DFT results

At the AM05 level, Zr2AgAl in Cmmm shows a DOS near EF (about ±0.4 eV) of 0.778 states/eV per atom.

According to DD-r2SCANH, γ-CuBr in F-43m has a calculated bandgap of 1.66 eV. As measured, it has a band gap of 2.94 eV (cubic, 300 K, direct).

According to PET-MAD-S 1.6 (machine-learned potential), LaRuRhAs2 in I-4m2 (remark: without LO-TO splitting) has a highest phonon wavenumber at q = 0 (without LO–TO splitting) of 261 cm⁻¹.

At the optPBE-vdW level, Ti2SiSn in I-4m2 shows a ΔHf of -0.30 eV atom⁻¹.